At the PBEsol on rescaled r²SCAN geometries level, interstitial B in MoN (Pnma) (B takes a site of N and pushes that atom out, under 1 bar each of B2H6 and H2, if no compound forms) (remark: not checked against measurements; the defect's cell may have distorted, which slightly raises its energy) shows a log10 of the boron solubility (atoms per host atom) at 100 °C of -40.7, a log10 of the boron solubility (atoms per host atom) at 400 °C of -20.4 and a log10 of the boron solubility (atoms per host atom) at 800 °C of -10.8.